gas-phase dissociation Co(C2Me2)(CO)(NO) → Co(C2Me2)(NO) + CO, C2Me2: 2-butyne | PBE0-D3(BJ)//ωB97X-D3(BJ) (remark: not checked against measurements) | bond dissociation energy at 0 K 1.40 eV
antipolar orthorhombic (Pbca) ZrO2 with Y on 6.25% of the cation sites, Ga on 6.25% of the cation sites and compensating vacancies on 3.12% of the O sites, stress-free, one quasi-random Zr28Y2Ga2O62 cell | r²SCAN+rVV10 (remark: not checked against measurements) | energy relative to the polar Pca21 phase 2.9 meV per formula unit
Mo(PF2)2(PF3)2* dissociation into Mo(PF2)(PF3)2* and PF2* on Mo(110) | r²SCAN+rVV10//rev-vdW-DF2 (remark: the same calculation in rev-vdW-DF2 missed its lab check; an earlier saddle may be higher) | activation barrier from the adsorbed reactant 0.62 eV
bare TiN(100), reaction MoCl5 → MoCl4* + Cl* at a full inhibitor layer of ethanol (bound by EtOH → C2H5O* + ½ H2; 6.7 per nm²), less one molecule per cell,, 1.78 nm² cell, gas at 10 Pa | transition-state theory on rev-vdW-DF2//r²SCAN+rVV10 (remark: not checked against measurements; a product has no bond to the surface, and might desorb; from a constrained structure, not a true saddle; its electronic state is in doubt; the product can fall back, so it assumes a further step that takes 1 s; with estimated vibrations) | log10 of the net rate per site in s⁻¹, ignoring competing reactions (250 °C) -3.2 | log10 of the net rate per site in s⁻¹, ignoring competing reactions (400 °C) -3.2 | log10 of the net rate per site in s⁻¹, ignoring competing reactions (550 °C) -5.2
fragmentation of gaseous MgF⁺ to Mg⁺ and neutral F | ωB97M-V//ωB97X-D3(BJ) (remark: not checked against measurements) | dissociation energy at 0 K 4.19 eV
dissociation of adsorbed SiHF3 into SiHF2* and F* on Si-terminated NbSi2(10-12) | rev-vdW-DF2 (remark: not checked against measurements) | reaction energy (each species adsorbed separately) -0.30 eV
elementary step Ni(CH3CH(CH3)NC(CH2)NCH(CH3)CH3)(ads) → Ni(ads) + CH3CH(CH3)NC(CH2)NCH(CH3)CH3(ads) on the mixed Ni/Si-terminated NiSi(111) surface | harmonic transition-state theory on rev-vdW-DF2 (remark: this method missed its lab check on barriers) | log10 of the forward rate constant in s⁻¹ (200 °C) 5.6 | log10 of the forward rate constant in s⁻¹ (300 °C) 6.8 | log10 of the forward rate constant in s⁻¹ (400 °C) 7.7 | log10 of the backward rate constant in s⁻¹ (300 °C, per site at unit coverages) 6.7
amorphous HfO2 with 6.7 OH per nm², HfCl4 adsorbed on a full inhibitor layer of hexanethiol (bound by HexSH + OH* → C6H13S* + H2O; 4.2 per nm²), less one molecule per cell,, 1.19 nm² cell | rev-vdW-DF2//r²SCAN+rVV10 (remark: not checked against measurements; includes a rearrangement of the surface; one patch of a glass that a learned potential made) | molecular adsorption energy (negative if bound) -1.48 eV
gaseous YCl3(NHMe2), name: trichloro(dimethylamine)yttrium | ωB97X-D3(BJ) | zero-point energy 2.693 eV
amorphous MoO3 with 4.1 OH per nm² (a model of molybdenum's native oxide), full inhibitor layer of ethanol (bound by EtOH + OH* → C2H5O* + H2O), 1.46 nm² cell, 3.4 molecules per nm² | r²SCAN+rVV10 (remark: this method missed its lab check on layers' densities and losses; one patch of a glass that a learned potential made) | mean reaction energy per molecule -0.10 eV | reaction energy of putting back the most weakly held molecule -0.06 eV
amorphous In-Ga-Zn-O (In:Ga:Zn = 1:1:4), Zn atom (bonded to 4 O at 1.92 to 2.07 Å), defect-free, quenched sample 4 | r2SCAN (remark: such values missed their lab check; a learned potential made the glass; the sign means little, as η is near 1) | quadrupole coupling C_Q of ⁶⁷Zn -19.9 MHz | field-gradient asymmetry η 0.92
Cl-terminated Si(100)-(2×1) (initially one Cl per dimer atom) with 5.1 Cl atoms per nm² replaced by F, recoil ejection of F from the surface, kick along the outward normal to the F atom, which has 1 F-Si bond to the surface and lies 0.42 Å below the highest atom, 1.18 nm² cell at 0 K | r²SCAN molecular dynamics (remark: not checked against measurements) | outward kinetic energy left to the F once it has escaped (estimated after a recoil of 6.879 eV) 0.19 eV | outward kinetic energy left to the F once it has escaped (estimated after a recoil of 8.312 eV) 1.91 eV
layered hexagonal (held flat) AlN with O on 12.5% of the anion sites and compensating vacancies on 4.17% of the cation sites, stress-free, Al46N42O6 cell | PBEsol (remark: not checked against measurements) | energy relative to the wurtzite phase 150.7 meV per formula unit
amorphous Si46N32C26H28 (SiCN:H, [H] = 21 at.%), reaction Si-N + HF → Si-F + H-N of one molecule with one Si-N bond, at one 1.81 Å bond picked for a low transition state, with the attacked Si bonded to 2 N and 2 C, and the leaving N to 3 Si at angles of 95° and 130° to the bond | r²SCAN+rVV10 (remark: this method missed its lab check on reaction energies; the glass is a bond-switching model; this glass's gap and easiest reactions may be those of defects) | reaction energy (from the free gas and the empty glass, negative if favourable) -1.25 eV
Si3Ge (P-4m2) with As on 2.08% of the Si sites (7.5×10²⁰ cm⁻³), ordered alloy, periodic array of neutral dopants, site beside 2 Si and 2 Ge, at the undoped r2SCAN lattice, site symmetry mm2, no spin-orbit coupling | LAK on r²SCAN geometries (remark: not checked against measurements; another form is close in energy, and other methods may prefer it) | shift of the valence band edge on doping (aligned at the host's cores) -0.053 eV | spectral weight kept by the valence band edge 99 % | share of the valence band edge on As 1.5 % | shift of the conduction band edge on doping (aligned at the host's cores) -0.042 eV | spectral weight kept by the conduction band edge 99 % | share of the conduction band edge on As 2.2 %
α-cristobalite SiO2(101) slab with single (Q3) silanols at a coverage of 4.9 nm⁻², C atom (in C5H13O2Si; bonded to 3 H and O; one of 2 alike) of the adsorbed product of the step O-H* + Si(nPr)(OMe)3 → O-Si(nPr)(OMe)2* + MeOH, coverage 0.61 per nm² | PBEsol ΔSCF on r²SCAN+rVV10 geometries (remark: its lab check passed, but had no case like this; the product may have lower forms) | core-level C 1s binding energy (from the vacuum level of the adsorbate-free surface, calibrated to one measured line) 292.18 eV